Task: estimate the DFT-PBEsol result for Pb4CdSe3Te2 in R-3m, No. 166.
Answer: theoretical smallest direct gap 0.581 eV

Task: estimate the HSE12 result for BaHOBr in P63mc, No. 186.
Answer: mean electron mass 0.37 electron masses

Task: estimate the DFT-PBEsol result for Nb2GaSn3 in Fdd2 (on the lattice of Nb2Sn3Pb).
Answer: density of states within about 0.4 eV of the Fermi level 0.549 states/eV per atom

Task: estimate the hybrid DFT (HSE06) result for RhPtAgAl in F-43m, No. 216.
Answer: energy of formation -0.3 eV per atom